DFT results

OsIr3PtBe3 in P4mm, no. 99 / PBEsol / magnetic moment: 0.00 μB per atom
La3Si3Cl2 in C2/m, no. 12 / r²SCAN+rVV10 / current spin polarization P (majority minus minority): 0.0 % / rms Fermi velocity: 3.34 10⁵ m/s / ħω_p (minimum over directions): 0.62 eV / ρλ product: 51.2 10⁻¹⁶ Ω m² / product of bulk resistivity and mean free path along the most favourable axis: 22.8 10⁻¹⁶ Ω m² / ρ0λ along the worst transport axis: 325.9 10⁻¹⁶ Ω m²
Sc6RhTe2 in P-62m, no. 189 / r2SCAN / magnetic moment: 0.11 μB per atom
Tl2CaZnF6 in Fm-3m, no. 225 / HSE06, of the electrons alone, at long wavelengths / n_max − n_min: 0.000 / index of refraction: 1.684